Relaxed structures from a DFT study of these cases:
- N on O's site with added H near the interface of amorphous Al2O3 on ZnO(11-20)
- N on O's site near the interface of amorphous Al2O3 on ZnO(11-20)

They can include metastable forms and reference structures, such as a clean host or a free molecule. Learned potentials proposed many of the starting structures, and made any amorphous part.

A periodic cell (Al50HNO138Zn64, charge +1, net moment 1 μB), relaxed in r2SCAN:
254
Lattice="11.2082 0 0 0 10.4233 0 0 0 24.4161" pbc="T T T"
Zn 7.527 2.706 0.262
O 3.931 7.167 0.526
O 9.651 1.743 0.601
Zn 3.814 5.169 0.636
O 7.559 10.064 0.603
Zn 9.546 10.21 0.606
O 7.541 4.619 0.703
Zn 1.851 2.625 0.802
O 1.855 4.628 0.776
Zn 1.986 7.923 0.791
Zn 7.625 7.947 0.843
O 1.985 9.824 0.796
Zn 3.729 0.084 0.939
O 3.769 2.089 0.859
O 9.458 7.29 0.86
Zn 9.293 5.261 0.96
O 6.706 2.091 2.191
Zn 6.714 0.138 2.3
Zn 10.326 2.526 2.264
O 4.717 4.654 2.301
Zn 6.624 5.207 2.256
Zn 4.814 7.807 2.265
O 4.867 9.796 2.329
Zn 1.018 10.405 2.343
O 1.017 1.968 2.391
Zn 4.868 2.691 2.405
O 10.394 4.521 2.386
O 1.112 7.182 2.44
O 6.667 7.202 2.366
Zn 10.469 7.819 2.45
O 10.374 9.773 2.352
Zn 1.019 5.231 2.485
O 3.884 1.964 3.947
O 9.449 1.956 3.931
Zn 7.594 2.624 3.853
O 7.568 4.593 3.924
O 3.894 7.202 3.911
O 7.601 9.78 3.879
Zn 3.882 10.404 3.933
Zn 2.009 2.568 3.974
O 2.009 4.546 4.015
Zn 3.856 5.228 3.964
Zn 9.44 5.164 4.005
O 9.47 7.143 4.009
Zn 2.033 7.833 4.031
Zn 7.605 7.798 3.978
O 2.011 9.801 3.972
Zn 9.46 10.403 3.962
O 6.686 1.951 5.504
Zn 10.4 2.551 5.54
O 4.824 9.757 5.524
Zn 6.685 10.394 5.501
O 1.06 1.934 5.583
Zn 4.823 2.581 5.559
O 10.411 4.527 5.6
O 4.799 4.557 5.564
Zn 1.064 5.166 5.621
Zn 6.669 5.179 5.55
O 1.082 7.143 5.622
O 6.683 7.152 5.603
Zn 4.823 7.784 5.552
Zn 10.418 7.766 5.606
O 10.406 9.744 5.574
Zn 1.055 10.383 5.573
Zn 7.625 2.541 7.123
O 7.638 9.716 7.082
Zn 3.858 10.375 7.104
O 3.876 1.929 7.166
O 9.488 1.895 7.177
Zn 2.012 2.554 7.172
O 2.017 4.526 7.226
O 7.618 4.518 7.155
Zn 9.488 5.125 7.227
Zn 3.885 5.153 7.196
O 3.904 7.127 7.181
O 9.491 7.105 7.223
Zn 2.036 7.744 7.226
Zn 7.625 7.745 7.215
O 2.004 9.72 7.172
Zn 9.492 10.339 7.211
O 6.702 1.878 8.75
O 4.816 9.721 8.667
Zn 6.678 10.309 8.687
O 1.1 1.889 8.807
Zn 4.849 2.513 8.764
Zn 10.43 2.488 8.777
O 4.833 4.489 8.804
O 10.433 4.462 8.841
Zn 1.087 5.112 8.849
Zn 6.696 5.129 8.768
Zn 10.446 7.699 8.812
Zn 4.854 7.753 8.794
O 10.467 9.684 8.829
Zn 1.125 10.335 8.799
O 1.109 7.094 8.864
O 6.73 7.111 8.89
N 7.738 9.696 10.209
Zn 2.111 2.524 10.344
O 7.655 4.413 10.322
O 9.516 1.755 10.402
O 3.97 1.885 10.424
Zn 7.647 2.437 10.355
Zn 3.91 5.061 10.43
O 3.933 7.024 10.385
O 9.544 7.037 10.44
Zn 2.109 7.715 10.417
O 2.077 9.686 10.389
Zn 3.96 10.312 10.359
O 2.021 4.499 10.471
Zn 9.516 5.046 10.485
Zn 7.67 7.727 10.509
Zn 9.659 10.191 10.533
H 7.385 10.325 10.929
O 5.209 9.458 11.532
Zn 10.536 2.363 11.933
O 1.215 1.778 11.988
Zn 6.815 5.025 11.995
Zn 4.898 7.637 12.002
O 6.767 1.76 12.108
Zn 4.866 2.427 12.098
O 10.54 4.328 12.075
O 4.917 4.46 12.095
Zn 10.487 7.59 12.065
Zn 1.241 10.2 12.106
Zn 1.151 5.139 12.184
O 1.252 7.18 12.232
O 10.543 9.581 12.217
O 6.782 6.994 12.252
Zn 6.41 10.229 12.732
O 8.053 4.108 13.125
O 9.283 6.506 13.242
O 8.041 9.263 13.216
O 2.757 9.429 13.215
O 2.487 4.207 13.307
O 9.342 1.513 13.428
O 3.603 1.657 13.433
Al 7.79 2.432 13.434
Al 2.061 2.498 13.406
O 3.801 6.766 13.402
Al 4.034 5.005 13.603
Al 7.888 7.532 13.581
Al 2.349 7.758 13.561
Al 9.703 4.809 13.657
Al 9.603 9.952 13.909
Al 3.709 0.097 14.236
O 0.66 2.853 14.382
O 0.25 5.515 14.362
O 5.429 10.168 14.48
O 11.161 0.27 14.615
O 6.833 2.015 14.844
O 9.977 8.367 14.837
Al 10.445 1.959 14.854
O 4.91 4.179 14.878
O 9.562 3.678 15.079
Al 11.166 7.058 15.134
O 1.402 8.12 15.075
O 7.536 7.355 15.336
Al 1.299 4.312 15.393
Al 6.8 0.32 15.466
O 8.556 10.391 15.537
O 2.604 0.276 15.679
O 2.764 5.534 15.697
Al 1.009 9.826 15.72
Al 6.186 3.244 15.963
O 2.455 3.016 16.08
Al 3.795 4.136 16.313
O 6.874 4.886 16.266
O 4.976 7.737 16.341
Al 9.001 7.831 16.274
Al 6.326 6.563 16.435
O 10.165 1.813 16.614
O 10.317 6.681 16.632
Al 9.941 3.567 16.816
O 4.713 2.644 16.93
O 0.312 4.39 16.901
Al 3.185 1.562 16.972
Al 3.442 6.729 16.993
O 6.324 0.094 17.116
Al 9.469 0.196 17.115
O 11.145 9.749 17.216
O 7.316 2.773 17.36
O 4.547 5.365 17.498
O 1.733 6.811 17.736
O 8.741 8.817 17.693
Al 5.022 9.113 17.697
O 3.914 0.053 17.887
Al 7.424 4.613 17.944
Al 0.167 5.916 18.002
O 7.204 6.617 18.013
O 9.189 4.464 18.173
Al 7.034 1.302 18.265
O 3.886 7.868 18.439
O 2.139 1.582 18.498
O 8.68 0.753 18.635
O 2.793 4.151 18.925
Al 7.612 8.113 18.894
Al 11.115 9.032 18.88
Al 1.321 3.065 19.143
Al 4.509 4.529 19.094
O 10.684 7.312 19.136
Al 2.361 7.636 19.172
O 6.153 9.111 19.175
Al 2.828 0.129 19.261
O 6.266 4.188 19.256
O 1.64 9.229 19.331
O 10.86 2.401 19.372
O 0.39 4.761 19.425
Al 9.969 3.966 19.769
O 6.286 1.496 19.941
Al 9.689 1.274 20.112
O 10.392 9.959 20.197
O 8.642 2.79 20.322
O 2.18 6.637 20.519
O 8.166 7.746 20.514
Al 5.74 10.273 20.481
Al 6.974 3.156 20.556
Al 2.33 4.806 20.723
Al 9.804 6.969 20.67
O 3.934 10.303 20.688
O 4.196 4.746 20.834
O 1.752 3.05 20.913
O 9.479 5.242 20.933
O 6.881 4.403 21.834
O 11.04 7.661 21.781
O 6.663 9.664 21.858
O 1.385 0.16 22.03
O 10.141 1.173 21.982
Al 10.88 9.919 21.97
Al 7.108 7.796 22.138
Al 1.64 1.964 22.236
Al 5.292 5.097 22.151
O 5.461 6.857 22.157
Al 1.604 7.105 22.172
O 1.829 5.282 22.406
Al 3.139 10.115 22.369
Al 8.654 4.951 22.537
O 2.933 8.278 22.554
O 3.298 1.579 22.74
O 8.486 6.805 22.798
O 8.782 3.298 23.113
Al 10.111 2.262 23.387
Al 4.579 7.928 23.426
O 0.666 2.75 23.527
O 4.626 4.178 23.534
O 10.159 9.231 23.459
O 6.122 1.581 23.636
O 10.292 5.325 23.62
Al 10.215 7.376 23.579
O 4.52 9.815 23.589
Al 6.363 10.171 23.623
Al 4.551 2.401 23.69
Al 0.833 5.103 23.807
O 6.39 8.253 23.826
O 0.862 7.002 23.936

A periodic cell (Al50HNO138Zn64, charge +1, net moment 1 μB), relaxed in r2SCAN:
254
Lattice="11.2082 0 0 0 10.4233 0 0 0 24.4161" pbc="T T T"
Zn 7.529 2.717 0.255
O 3.922 7.177 0.503
O 9.639 1.758 0.585
Zn 3.804 5.18 0.622
O 7.546 10.077 0.607
Zn 9.533 10.225 0.602
O 7.536 4.636 0.674
O 3.761 2.102 0.843
Zn 1.843 2.64 0.791
O 1.846 4.641 0.759
Zn 1.981 7.935 0.784
Zn 7.617 7.965 0.842
O 1.972 9.837 0.778
Zn 3.715 0.099 0.929
O 9.45 7.308 0.85
Zn 9.285 5.28 0.958
O 6.696 2.101 2.179
Zn 6.615 5.212 2.234
Zn 4.801 7.815 2.243
Zn 6.697 0.149 2.31
Zn 10.312 2.535 2.257
O 4.708 4.66 2.279
O 4.852 9.803 2.313
O 10.353 9.785 2.35
Zn 1 10.414 2.326
O 1.002 1.976 2.373
Zn 4.857 2.698 2.395
O 10.381 4.529 2.374
O 1.095 7.19 2.418
O 6.652 7.208 2.351
Zn 10.455 7.831 2.447
Zn 1.006 5.239 2.473
O 3.865 1.964 3.929
O 9.428 1.965 3.92
Zn 7.572 2.628 3.851
O 7.546 4.599 3.908
Zn 3.84 5.228 3.941
O 3.869 7.202 3.875
O 7.57 9.787 3.9
Zn 3.856 10.406 3.911
Zn 1.99 2.57 3.963
O 1.994 4.547 3.999
Zn 9.419 5.167 3.993
O 9.444 7.146 3.991
Zn 2.01 7.835 4.016
Zn 7.584 7.803 3.965
O 1.982 9.804 3.961
Zn 9.43 10.414 3.955
O 6.67 1.937 5.505
Zn 4.806 2.572 5.541
Zn 10.375 2.557 5.532
O 4.79 4.547 5.536
Zn 6.651 5.196 5.533
Zn 4.797 7.787 5.507
O 4.797 9.758 5.505
Zn 0.994 10.384 5.544
Zn 6.664 10.379 5.534
O 1.033 1.934 5.566
O 10.384 4.531 5.59
Zn 1.037 5.164 5.6
O 1.036 7.14 5.59
O 6.66 7.173 5.597
Zn 10.378 7.771 5.593
O 10.342 9.75 5.588
Zn 3.769 10.377 7.04
Zn 7.621 2.564 7.095
O 7.608 4.527 7.132
Zn 3.844 5.122 7.147
O 3.83 7.096 7.1
O 3.85 1.93 7.157
O 9.47 1.901 7.182
Zn 1.973 2.544 7.162
O 1.979 4.514 7.213
Zn 9.476 5.14 7.217
O 9.462 7.121 7.224
Zn 1.974 7.745 7.192
Zn 7.592 7.745 7.223
O 1.923 9.719 7.156
O 7.571 9.736 7.202
Zn 9.444 10.351 7.226
O 4.697 9.674 8.6
Zn 6.533 0.059 8.664
Zn 4.794 2.563 8.744
Zn 6.681 5.091 8.747
Zn 4.771 7.668 8.676
O 1.082 1.887 8.823
O 6.68 1.97 8.766
Zn 10.418 2.51 8.768
O 4.792 4.523 8.794
O 10.421 4.48 8.843
Zn 1.08 5.12 8.84
Zn 10.427 7.706 8.802
Zn 1.069 10.332 8.787
O 1.091 7.105 8.865
O 6.687 7.061 8.865
O 10.376 9.692 8.884
H 6.281 8.734 9.697
Zn 3.9 10.34 10.242
Zn 2.109 2.545 10.337
O 7.653 4.453 10.339
O 9.505 1.782 10.431
O 3.977 1.877 10.428
Zn 7.648 2.469 10.374
Zn 3.906 5.105 10.43
O 3.954 7.09 10.399
Zn 2.094 7.724 10.406
N 6.715 9.338 10.398
O 2.057 9.698 10.389
O 2.028 4.521 10.473
Zn 9.53 5.045 10.491
O 9.55 7.062 10.463
Zn 7.69 7.541 10.58
Zn 9.817 10.3 10.608
O 5.513 9.494 11.322
Zn 10.566 2.409 11.944
O 1.241 1.8 12.007
Zn 6.807 5.008 12.025
Zn 4.938 7.625 12
O 6.793 1.827 12.128
Zn 4.872 2.46 12.088
O 10.559 4.363 12.092
O 4.909 4.482 12.097
Zn 10.518 7.603 12.082
Zn 1.296 10.231 12.123
Zn 1.174 5.162 12.182
O 1.282 7.205 12.244
O 10.59 9.597 12.252
O 6.759 6.97 12.352
Zn 6.597 10.349 12.675
O 8.08 4.151 13.152
O 8.11 9.264 13.181
O 2.889 9.434 13.155
O 2.499 4.235 13.328
O 9.306 6.537 13.256
O 9.366 1.537 13.438
O 3.633 1.683 13.437
Al 2.088 2.523 13.427
O 3.838 6.791 13.412
Al 7.829 2.48 13.464
Al 4.049 5.028 13.62
Al 7.909 7.549 13.609
Al 2.394 7.789 13.551
Al 9.732 4.844 13.679
Al 9.644 9.966 13.93
Al 3.771 0.12 14.225
O 0.675 2.881 14.385
O 0.271 5.542 14.378
O 5.506 10.183 14.38
O 11.198 0.298 14.623
O 6.856 2.042 14.855
Al 10.468 1.982 14.861
O 4.933 4.202 14.887
O 10.014 8.39 14.859
O 9.583 3.699 15.092
Al 0.003 7.09 15.147
O 1.445 8.165 15.056
Al 6.826 0.338 15.445
Al 1.321 4.334 15.394
O 7.563 7.389 15.357
O 8.579 10.408 15.526
O 2.653 0.286 15.657
O 2.786 5.557 15.7
Al 1.044 9.857 15.73
Al 6.208 3.272 15.972
O 2.485 3.029 16.057
Al 3.814 4.16 16.322
O 6.898 4.914 16.271
O 4.995 7.768 16.335
Al 9.035 7.839 16.29
Al 6.344 6.589 16.444
O 10.184 1.827 16.617
O 10.355 6.697 16.638
Al 9.966 3.581 16.83
O 4.735 2.669 16.939
O 0.343 4.397 16.914
Al 3.212 1.583 16.967
Al 3.464 6.755 16.994
O 6.33 0.119 17.088
Al 9.487 0.21 17.116
O 11.172 9.768 17.214
O 7.337 2.799 17.364
O 4.573 5.396 17.496
O 1.754 6.836 17.733
O 8.771 8.843 17.694
Al 5.039 9.139 17.694
O 3.93 0.078 17.884
Al 7.447 4.638 17.95
Al 0.192 5.933 18.012
O 7.227 6.647 18.016
O 9.214 4.494 18.175
Al 7.041 1.323 18.257
O 3.908 7.892 18.437
O 2.146 1.596 18.473
O 8.685 0.772 18.627
O 2.81 4.163 18.894
Al 7.631 8.147 18.894
Al 11.131 9.046 18.878
Al 1.335 3.079 19.125
Al 4.522 4.549 19.09
O 10.697 7.326 19.136
Al 2.383 7.661 19.172
O 6.174 9.15 19.162
Al 2.839 0.153 19.256
O 6.28 4.213 19.252
O 1.657 9.25 19.323
O 10.869 2.423 19.357
O 0.417 4.78 19.437
Al 9.985 3.987 19.775
O 6.295 1.52 19.932
Al 9.699 1.293 20.104
O 10.402 9.978 20.181
O 8.653 2.812 20.309
O 2.189 6.657 20.509
O 8.176 7.776 20.51
Al 5.75 10.3 20.48
Al 6.986 3.177 20.555
Al 2.322 4.824 20.706
Al 9.808 6.992 20.672
O 3.944 10.323 20.678
O 4.193 4.766 20.822
O 1.771 3.057 20.891
O 9.488 5.264 20.93
O 6.884 4.426 21.827
O 11.047 7.699 21.769
O 6.668 9.685 21.853
O 1.387 0.175 22.014
O 10.141 1.184 21.966
Al 10.883 9.927 21.961
Al 5.292 5.115 22.141
O 5.463 6.876 22.141
Al 7.11 7.817 22.134
Al 1.643 1.979 22.222
Al 1.604 7.123 22.163
O 1.812 5.296 22.385
Al 3.14 10.132 22.36
Al 8.658 4.97 22.538
O 2.934 8.296 22.536
O 3.3 1.592 22.726
O 8.493 6.828 22.783
O 8.783 3.31 23.09
Al 10.109 2.273 23.373
Al 4.578 7.944 23.412
O 0.662 2.763 23.507
O 4.621 4.192 23.517
O 10.155 9.251 23.453
O 6.121 1.597 23.623
O 10.285 5.342 23.613
Al 10.212 7.398 23.577
O 4.518 9.829 23.579
Al 6.359 10.188 23.622
Al 4.55 2.416 23.679
Al 0.826 5.119 23.794
O 6.389 8.268 23.816
O 0.859 7.018 23.92

A periodic cell (Al50HNO138Zn64, charge +3, net moment 1 μB), relaxed in r2SCAN:
254
Lattice="11.2082 0 0 0 10.4233 0 0 0 24.4161" pbc="T T T"
Zn 7.534 2.705 0.242
O 3.93 7.166 0.511
O 9.653 1.754 0.582
Zn 3.813 5.168 0.62
O 7.558 10.062 0.617
Zn 9.543 10.22 0.598
O 7.553 4.609 0.695
Zn 1.853 2.626 0.789
O 1.856 4.626 0.762
Zn 1.986 7.919 0.774
Zn 7.625 7.947 0.837
O 1.991 9.82 0.791
Zn 3.735 0.084 0.931
O 3.77 2.089 0.852
O 9.457 7.29 0.851
Zn 9.302 5.261 0.95
O 6.7 2.08 2.204
Zn 10.321 2.525 2.25
Zn 6.624 5.197 2.236
Zn 4.809 7.798 2.24
Zn 6.711 0.13 2.313
O 4.718 4.647 2.288
O 4.866 9.786 2.328
Zn 1.014 10.403 2.322
O 1.012 1.964 2.379
Zn 4.865 2.683 2.395
O 10.396 4.518 2.382
O 1.105 7.177 2.427
O 6.662 7.193 2.358
Zn 10.467 7.818 2.433
O 10.369 9.774 2.353
Zn 1.022 5.226 2.464
Zn 7.588 2.617 3.848
O 3.877 1.955 3.949
O 9.444 1.955 3.93
O 7.566 4.586 3.92
Zn 3.853 5.218 3.938
O 3.884 7.192 3.895
O 7.59 9.777 3.921
Zn 3.877 10.396 3.912
Zn 9.449 10.405 3.945
Zn 2.002 2.562 3.955
O 2.008 4.539 4.008
Zn 9.436 5.161 3.982
O 9.461 7.14 4
Zn 2.026 7.83 4.005
Zn 7.6 7.793 3.952
O 2.004 9.798 3.972
O 6.683 1.935 5.525
Zn 4.822 2.576 5.539
Zn 10.395 2.56 5.518
Zn 6.665 5.182 5.524
Zn 4.813 7.776 5.512
O 4.822 9.749 5.523
Zn 1.023 10.387 5.537
Zn 6.682 10.382 5.535
O 1.052 1.936 5.585
O 10.405 4.532 5.597
O 4.801 4.551 5.557
Zn 1.057 5.167 5.59
O 1.064 7.143 5.61
O 6.675 7.159 5.598
Zn 10.408 7.77 5.577
O 10.374 9.748 5.595
Zn 3.818 10.39 7.041
Zn 7.627 2.541 7.109
O 7.621 4.512 7.142
O 3.872 1.938 7.18
O 9.491 1.912 7.192
Zn 2.005 2.564 7.153
O 2.004 4.53 7.222
Zn 3.869 5.146 7.157
Zn 9.481 5.143 7.197
O 3.876 7.119 7.154
O 9.48 7.124 7.223
Zn 2.017 7.752 7.187
Zn 7.621 7.756 7.178
O 1.972 9.728 7.162
O 7.599 9.736 7.218
Zn 9.46 10.367 7.196
O 4.729 9.715 8.648
Zn 4.848 2.55 8.744
Zn 10.448 2.55 8.744
Zn 6.686 5.1 8.726
Zn 4.833 7.744 8.716
Zn 6.597 10.36 8.75
O 1.101 1.905 8.831
O 6.705 1.892 8.785
O 4.814 4.514 8.812
O 10.434 4.511 8.844
Zn 1.093 5.142 8.824
O 6.695 7.082 8.839
Zn 10.445 7.711 8.783
Zn 1.101 10.356 8.753
O 1.106 7.126 8.87
O 10.415 9.702 8.862
Zn 3.857 10.395 10.208
Zn 2.113 2.57 10.347
O 7.662 4.456 10.32
O 9.54 1.815 10.429
O 3.988 1.903 10.446
Zn 7.669 2.475 10.353
Zn 3.911 5.125 10.418
O 3.967 7.116 10.409
O 9.528 7.093 10.445
Zn 7.648 7.557 10.443
Zn 2.11 7.742 10.399
O 2.04 9.718 10.401
O 2.038 4.541 10.462
Zn 9.531 5.065 10.483
N 6.845 9.419 10.523
Zn 9.964 10.375 10.56
O 5.64 9.443 11.266
O 1.252 1.797 12.016
Zn 10.586 2.43 11.962
Zn 6.816 4.99 12.005
Zn 4.953 7.55 12.011
O 6.787 1.88 12.13
Zn 4.836 2.551 12.103
O 10.574 4.377 12.07
O 4.907 4.539 12.111
Zn 10.533 7.576 12.054
H 8.111 9.215 12.14
Zn 1.294 10.239 12.149
Zn 1.19 5.162 12.177
O 1.279 7.216 12.227
O 10.532 9.59 12.244
O 6.787 6.967 12.311
Zn 6.307 0.115 12.723
O 8.102 4.158 13.13
O 8.044 9.25 13.116
O 9.318 6.516 13.223
O 2.876 9.437 13.157
O 2.509 4.227 13.301
O 9.367 1.516 13.428
O 3.644 1.668 13.437
O 3.825 6.808 13.426
Al 2.098 2.522 13.453
Al 7.851 2.499 13.489
Al 7.895 7.43 13.63
Al 2.372 7.792 13.557
Al 9.761 4.829 13.675
Al 4.028 5.048 13.662
Al 9.675 9.98 13.961
Al 3.727 0.117 14.258
O 0.657 2.89 14.362
O 0.265 5.545 14.368
O 5.476 10.175 14.406
O 0.004 0.286 14.619
O 6.832 2.041 14.839
O 9.932 8.364 14.83
Al 10.469 1.979 14.861
O 4.931 4.199 14.892
O 1.399 8.171 15.04
O 9.568 3.673 15.079
Al 11.174 7.091 15.143
O 7.505 7.36 15.338
Al 1.31 4.332 15.401
Al 6.805 0.363 15.479
O 8.545 10.389 15.46
O 2.632 0.282 15.671
O 2.786 5.547 15.682
Al 1.034 9.85 15.762
O 2.486 3.012 16.014
Al 6.202 3.272 15.984
Al 3.804 4.151 16.336
O 6.909 4.904 16.267
O 4.968 7.78 16.327
Al 8.972 7.782 16.306
Al 6.275 6.551 16.472
O 10.156 1.793 16.598
O 10.324 6.681 16.624
Al 9.951 3.55 16.837
O 4.728 2.668 16.942
O 0.325 4.384 16.898
Al 3.209 1.581 16.985
Al 3.449 6.76 16.994
O 6.322 0.131 17.106
Al 9.454 0.174 17.115
O 11.145 9.745 17.209
O 7.347 2.784 17.35
O 4.606 5.416 17.467
O 1.74 6.837 17.716
O 8.726 8.853 17.654
Al 5.022 9.129 17.716
O 3.917 0.069 17.883
Al 7.462 4.631 17.948
Al 0.176 5.927 18.013
O 7.245 6.657 17.987
O 9.221 4.49 18.169
Al 7.044 1.328 18.282
O 3.903 7.871 18.444
O 2.14 1.594 18.469
O 8.684 0.76 18.626
O 2.831 4.163 18.84
Al 7.621 8.152 18.896
Al 11.134 9.041 18.889
Al 1.34 3.084 19.121
Al 4.536 4.558 19.082
O 10.68 7.323 19.123
O 6.29 4.211 19.239
Al 2.372 7.653 19.172
O 6.163 9.148 19.167
Al 2.835 0.156 19.269
O 10.872 2.42 19.343
O 1.657 9.247 19.31
O 0.425 4.773 19.422
Al 9.991 3.981 19.775
O 6.292 1.522 19.942
Al 9.705 1.289 20.105
O 10.4 9.974 20.182
O 8.654 2.807 20.294
O 2.179 6.648 20.505
O 8.173 7.771 20.503
Al 5.75 10.299 20.495
Al 6.991 3.179 20.561
Al 2.336 4.826 20.713
Al 9.804 6.99 20.678
O 3.944 10.321 20.681
O 4.199 4.767 20.808
O 1.795 3.06 20.876
O 9.495 5.257 20.923
O 6.887 4.43 21.822
O 11.053 7.693 21.765
O 6.674 9.678 21.858
O 1.394 0.179 22.005
O 10.152 1.186 21.962
Al 10.89 9.926 21.964
Al 5.292 5.112 22.14
O 5.463 6.872 22.141
Al 7.111 7.81 22.136
Al 1.654 1.984 22.214
Al 1.606 7.115 22.169
O 1.831 5.289 22.389
Al 3.142 10.127 22.367
Al 8.666 4.963 22.533
O 2.934 8.29 22.542
O 3.304 1.589 22.733
O 8.505 6.824 22.774
O 8.779 3.3 23.081
Al 10.115 2.275 23.368
Al 4.581 7.936 23.415
O 0.67 2.78 23.497
O 4.627 4.183 23.515
O 10.169 9.245 23.457
O 6.129 1.586 23.638
O 10.29 5.325 23.608
Al 10.222 7.389 23.576
O 4.525 9.821 23.583
Al 6.368 10.177 23.629
Al 4.558 2.407 23.685
Al 0.832 5.087 23.786
O 6.394 8.258 23.82
O 0.86 6.999 23.923
